Calculated properties

Crystal; Symmetry; System; Method; Result
Ca3IrAl3Si2; -; (10-10) slab, about 12 Å thick (on the ordered crystal's own axes), with Mg for the outermost Ca; v2-sregTM; density of states within about 0.2 eV of the Fermi level 0.469 states/eV per atom
LaCo2Zn5; Immm; (010) surface, 10.8 Å film; r2SCAN; density of states within about 0.2 eV of the Fermi level 0.549 states/eV per atom
(11-20)-oriented MgZr3Rh4 surface; R-3m, No. 166; 11.4 Å film; vdW-DF-cx; density of states within about 0.2 eV of the Fermi level 0.555 states/eV per atom
V3Mo; Cmcm, No. 63; -; rev-vdW-DF2; density of states within about 0.2 eV of the Fermi level 1.342 states/eV per atom
Nb5Mo4Ru; P4/mmm; (110) surface, 6.8 Å film; r2SCAN; density of states within about 0.2 eV of the Fermi level 1.046 states/eV per atom
(11-20)-oriented IrRh2Pt surface; R-3m, No. 166; 8.1 Å film; r2SCAN; density of states within about 0.2 eV of the Fermi level 1.488 states/eV per atom
Y4SiGeS2; I-4m2; (100) surface, 5.6 Å film; r²SCAN+SOC; density of states within about 0.2 eV of the Fermi level 0.051 states/eV per atom
(110)-oriented Co3Zn surface; P4/mmm, No. 123; 3.6 Å film; r2SCAN; "density of states within about 0.2 eV of the Fermi level 0.789 states/eV per atom; largest spin moment on one atom 2.009 μB"